[r²SCAN] Zr2CoIr3In2 (C222), +3% biaxial strain in the (010) plane: longest Ir–X distance (X = first-shell neighbor) = 3.144 Å, out-of-plane strain ε⊥ for the (010) orientation = -4.436 %
[r²SCAN] ScIrGa2 (Cmcm), at 1.5 GPa: longest Ir–X distance (X = first-shell neighbor) = 2.937 Å, (V − V0)/V0 = -1.145 %